amorphous Ta58Nb28Hf14 oxide / r2SCAN+rVV10 (remark: a learned potential made the glass; this method failed its lab check; its conductivities tend to be low) / thermal conductivity (Allen-Feldman, 300 K): 0.677 W/(m·K) / thermal diffusivity α at room temperature: 0.311 mm²/s
(SiO₂)₀.₆₃₉(Y₂O₃)₀.₂₁₁(Al₂O₃)₀.₁₅ glass / r2SCAN+rVV10 (remark: a learned potential made the glass; this method failed its lab check; its conductivities tend to be low) / thermal conductivity (Allen-Feldman, 300 K): 0.820 W/(m·K) / thermal diffusivity α at room temperature: 0.386 mm²/s
Ge₁₂Si₁₅Se₇₃ glass / r2SCAN+rVV10 (remark: a learned potential made the glass; this method failed its lab check; its conductivities tend to be low) / thermal conductivity (Allen-Feldman, 300 K): 0.139 W/(m·K) / thermal diffusivity α at room temperature: 0.112 mm²/s
Y₀.₃₇Si₀.₃₃Al₀.₃O₁.₃₁₇N₀.₂₃₂ glass / r2SCAN+rVV10 (remark: a learned potential made the glass; this method failed its lab check; its conductivities tend to be low) / thermal conductivity (Allen-Feldman, 300 K): 0.899 W/(m·K) / thermal diffusivity α at room temperature: 0.407 mm²/s
Ge₂₁Sb₁₀Te₉Se₆₀ glass / r2SCAN+rVV10 (remark: a learned potential made the glass; this method failed its lab check; its conductivities tend to be low) / thermal conductivity (Allen-Feldman, 300 K): 0.134 W/(m·K) / thermal diffusivity α at room temperature: 0.107 mm²/s
6.6La₂O₃-3.5Nb₂O₅-19.4B₂O₃-8.1SiO₂-62.4MgO glass (mol%) / r2SCAN+rVV10 (remark: a learned potential made the glass; this method failed its lab check; its conductivities tend to be low) / thermal conductivity (Allen-Feldman, 300 K): 0.883 W/(m·K) / thermal diffusivity α at room temperature: 0.369 mm²/s
amorphous Hf68Zr23Al9 oxide / r2SCAN+rVV10 (remark: a learned potential made the glass; this method failed its lab check; its conductivities tend to be low) / thermal conductivity (Allen-Feldman, 300 K): 0.856 W/(m·K) / thermal diffusivity α at room temperature: 0.340 mm²/s
Si₀.₈₆Zr₀.₁₄O₀.₆₈₇N₀.₈₇₅ glass / r2SCAN+rVV10 (remark: a learned potential made the glass; this method failed its lab check; its conductivities tend to be low) / thermal conductivity (Allen-Feldman, 300 K): 1.01 W/(m·K) / thermal diffusivity α at room temperature: 0.510 mm²/s
(Ta₂O₅)₀.₈(Bi₂O₃)₀.₂ glass / r2SCAN+rVV10 (remark: a learned potential made the glass; this method failed its lab check; its conductivities tend to be low) / thermal conductivity (Allen-Feldman, 300 K): 0.634 W/(m·K) / thermal diffusivity α at room temperature: 0.292 mm²/s
Si₈₉B₁₁ glass (at.%, mass density 2.244 g cm⁻³) / r2SCAN+rVV10 (remark: a learned potential made the glass; this method failed its lab check; its conductivities tend to be low) / thermal conductivity (Allen-Feldman, 300 K): 0.765 W/(m·K) / thermal diffusivity α at room temperature: 0.451 mm²/s
Si₃₃C₅₀N₁₇ glass (at.%, mass density 2.460 g cm⁻³) / r2SCAN+rVV10 (remark: a learned potential made the glass; this method failed its lab check; its conductivities tend to be low) / thermal conductivity (Allen-Feldman, 300 K): 1.16 W/(m·K) / thermal diffusivity α at room temperature: 0.613 mm²/s
amorphous Ta75La25 oxide / r2SCAN+rVV10 (remark: a learned potential made the glass; this method failed its lab check; its conductivities tend to be low) / thermal conductivity (Allen-Feldman, 300 K): 0.689 W/(m·K) / thermal diffusivity α at room temperature: 0.307 mm²/s